DFT results

With WC, we obtain for WRu5Al4 (P4/mmm) an electronic density of states near the Fermi level (within about 0.2 eV) of 0.702 states/eV per atom. With LDA, we obtain for PrFe2 (No. 227) (remark: doubtful) an electronic density of states near the Fermi level (within about 0.2 eV) of 2.602 states/eV per atom, a spin polarisation of the electronic states near the Fermi level of -69.79 % and a highest spin magnetic moment among all atomic sites of 1.839 Bohr magnetons.